First-principles data

La2Rh2Au (Cmmm, #65), (110) facet, film 3.8 angstroms in thickness
functional: r2SCAN
surface formation energy: 1.05 J/m2